Calculated properties

With r2SCAN, we obtain for V_Al at an (a+c)-type threading dislocation in aluminum nitride (#186) (Burgers vector 1/3⟨11-23⟩, line along [0001], glide plane (1-100), lowest core structure found, one defect per 10.0 Å of line) (remark: not checked against measurements) a Fermi level above the bulk VBM at which the defect at the core changes between charge states +1 and 0 of 1.26 eV, a Fermi level above the bulk VBM at which the defect at the core changes between charge states 0 and -1 of 1.40 eV, a Fermi level above the bulk VBM at which the defect at the core changes between charge states -1 and -3 of 3.01 eV, a +1/0 charge-state transition energy in the bulk crystal, away from the dislocation, referenced to the bulk valence band edge of 0.36 eV, a 0/-1 charge-state transition energy in the bulk crystal, away from the dislocation, referenced to the bulk valence band edge of 1.51 eV and a -1/-2 charge-state transition energy in the bulk crystal, away from the dislocation, referenced to the bulk valence band edge of 1.90 eV.